Q: What does MS1 give for L12 VRh3 (under uniaxial strain of -2.4% in the [001] direction)?
A: The density of states within about 0.2 eV of the Fermi energy is 0.482 states/eV per atom, the mean Fermi speed is 5.292 10⁵ m/s, the energy difference ΔE with respect to the unstrained lattice is 8.678 meV atom⁻¹ and the tension-positive uniaxial stress is -7.951 GPa.

Task: estimate the PBEsol+SOC result for rhombohedral Ni4Cu3 in R3.
Answer: density of states within about 0.2 eV of the Fermi energy 1.129 states/eV per atom, max. atomic spin moment ms 0.342 Bohr magnetons and magnitude of the largest atomic orbital magnetic moment 0.029 Bohr magnetons

Task: estimate the optB86b-vdW result for rhombohedral MnRu4Ga3 in R-3m (remark: not the ground state).
Answer: density of states within about 0.2 eV of the Fermi energy 0.744 states/eV per atom, DOS spin polarization near EF 23.41 % and max. atomic spin moment ms 2.573 Bohr magnetons

Q: What does r2SCAN give for ZrVC2 in P63/mmc?
A: The density of states within about 0.2 eV of the Fermi energy is 0.455 states/eV per atom.

Q: What does SCAN+rVV10 give for rhombohedral Zr3C2 in R-3c?
A: The density of states within about 0.2 eV of the Fermi energy is 0.534 states/eV per atom.

Task: estimate the r2SCAN result for tetragonal Hf3TaPd2 in P4mm (constrained to the Hf3ZrPd2 lattice).
Answer: density of states within about 0.2 eV of the Fermi energy 0.648 states/eV per atom, direction-averaged ωp 3.600 eV, basal-plane Drude plasma energy ħω_p 4.059 eV, intraband plasma energy for polarisation parallel to the c axis 2.438 eV, direction-averaged ρλ 17.05 10⁻¹⁶ Ω m² and resistivity–mean free path product in the basal plane 13.69 10⁻¹⁶ Ω m²

Task: estimate the PBEsol result for hexagonal CaNiZn4 in P-6m2.
Answer: density of states within about 0.2 eV of the Fermi energy 0.485 states/eV per atom, G_VRH 41.26 GPa, aggregate Young's modulus Y (VRH) 106.7 GPa, elastic constant C11 124.1 GPa, elastic constant C12 53.10 GPa and elastic constant C13 64.86 GPa

Q: What does rev-vdW-DF2 give for Pd2Te in P63/mmc?
A: The density of states within about 0.2 eV of the Fermi energy is 0.624 states/eV per atom.

Q: What does r²SCAN+SOC give for tetragonal Cu3AuAl4 in P4/mmm?
A: The density of states within about 0.2 eV of the Fermi energy is 0.261 states/eV per atom.

Q: What does HSEsol give for MgHf2C in R-3m?
A: The density of states within about 0.2 eV of the Fermi energy is 0.350 states/eV per atom and the mean Fermi speed is 4.529 10⁵ m/s.

Q: What does HSE06 give for trigonal ZrW2Mo2C5 in P3m1?
A: The density of states within about 0.2 eV of the Fermi energy is 0.291 states/eV per atom.

Task: estimate the rVV10 result for trigonal ordered ZrS1.5Te0.5 in P3m1 (constrained to the Sn2S3Te lattice).
Answer: density of states within about 0.2 eV of the Fermi energy 0.249 states/eV per atom

Task: estimate the LDA result for tetragonal SrAuGa3 in I4mm.
Answer: density of states within about 0.2 eV of the Fermi energy 0.336 states/eV per atom

Task: estimate the vdW-DF-cx result for SnGe2C in R3m (at 2 GPa).
Answer: density of states within about 0.2 eV of the Fermi energy 0.088 states/eV per atom

Q: What does r2SCAN give for MgPtH4 in Immm?
A: The density of states within about 0.2 eV of the Fermi energy is 0.009 states/eV per atom.

Q: What does WC give for tetragonal CaLuS2 in P4/mmm (constrained to the CaLaS2 lattice)?
A: The density of states within about 0.2 eV of the Fermi energy is 0.360 states/eV per atom and the mean Fermi speed is 6.716 10⁵ m/s.